{"formula": "polar dissociation of an isolated HNO3 molecule to NO2⁺ and OH⁻ by electron impact", "case": "parent molecule: nitric acid", "xc": "CCSD(T)//ωB97X-D3(BJ)", "remark": "not checked against measurements", "thermochemical threshold energy at 0 K [eV]": 9.78}
{"formula": "gas-phase electron-impact dissociative ionization e + WO2Cl2 → WO2Cl⁺ + Cl + 2e", "xc": "r2SCAN-D4//ωB97X-D3(BJ)", "remark": "not checked against measurements", "thermochemical threshold energy at 0 K [eV]": 14.15}
{"formula": "anatase TiO2 supercell of 8 formula units with 2 La substituting for Ti and 2 Cl for O", "case": "stress-free P-1 cell, most stable atomic arrangement found", "xc": "DD-PBE0 on r2SCAN+rVV10 geometries", "remark": "not checked against measurements; the anatase cell is probably only metastable; the anatase cell is partly reconstructed", "calculated band gap [eV]": 4.64}
{"formula": "atomic chlorine adsorbed on ruthenium (0001) with silicon preadsorbed at 15.7 atoms/nm²", "case": "lateral cell area: 1.02 nm²", "xc": "rev-vdW-DF2", "remark": "this method missed its lab check on clean surfaces; the layer is metastable", "adsorption energy (negative if bound) [eV]": -3.08, "change in adsorption energy from the clean surface (positive if weaker) [eV]": 0.95}